Calculated properties

SnGeS4 (space group I-4) / r2SCAN meta-GGA / mean electron effective mass: 0.42 m_e
Al2Cu3 (space group I4/mmm), using the Pd3Al2 cell parameters / r2SCAN meta-GGA / theoretical band gap: 0.00 eV; vs measured: unstrained Al2Cu3 (δ): band gap 0 eV (metallic, no gap)
Ag3Cu (space group I4/mmm) / DFT-LDA (remark: without LO-TO splitting) / highest zone-center phonon frequency: 225 cm-1
TiMg6O8 (space group Fm-3m) / DFT (PBEsol) / elastic constant C44: 118.6 GPa / Poisson's ratio (Hill average): 0.208 / longitudinal speed of sound in a polycrystal: 8.810 km/s / transverse speed of sound in a polycrystal: 5.348 km/s / elastic Debye temperature: 816.5 K
CrTiAs2 (space group P-3m1), on the lattice of CrHfAs2 / HSE06 hybrid DFT / theoretical band gap: 0.00 eV
tetragonal yttrium orthoniobate, under uniaxial strain of +1.5% in the [001] direction, other dimensions fixed / HSE06 hybrid DFT / theoretical smallest direct gap: 5.651 eV; vs measured: unstrained YNbO4 (C2/c): band gap 4.1 eV
HgNi2Sc3 (space group P4/mmm) / SevenNet-l3i5 (machine-learned potential) / lowest optical phonon at the zone centre (negative if imaginary): 50.24 cm⁻¹
CuCo3NbTa (space group R3m), +1.5% biaxial strain parallel to (0001) / r2SCAN meta-GGA / lowest optical phonon at the zone centre (negative if imaginary): -80.28 cm⁻¹
niobium monoarsenide (space group R3m), using the ZrAs cell parameters / r2SCAN meta-GGA / density of states within about 0.2 eV of the Fermi level: 1.037 states/eV per atom / mean Fermi velocity: 2.867 10⁵ m/s / Drude plasma energy (mean over directions): 3.693 eV / Drude plasma energy (in the basal plane): 3.677 eV / Drude plasma energy (along c): 3.726 eV / resistivity times mean free path, ρλ (mean over directions): 11.37 10⁻¹⁶ Ω m²
Mo2CuRh (space group P4/mmm) / r2SCAN meta-GGA / formation energy: 0.08 eV/atom
Co2RuScC (space group P4/mmm), -2% biaxial strain parallel to (001) / HSE06 hybrid DFT / density of states within about 0.2 eV of the Fermi level: 0.268 states/eV per atom / spin polarisation near the Fermi level: 28.93 % / largest spin moment on one atom: 1.612 μB
wurtzite GaN (space group P63mc), -1% biaxial strain in the (10-10) plane / DFT (PBEsol) / lowest optical phonon at the zone centre (negative if imaginary): 134.6 cm⁻¹ / mean electronic relative permittivity: 5.782 / long-wavelength refractive index (mean over directions): 2.405; vs measured: unstrained GaN (P63mc): electronic permittivity 5.47; unstrained GaN (wurtzite, P63mc): refractive index 2.29 (at 1240 nm)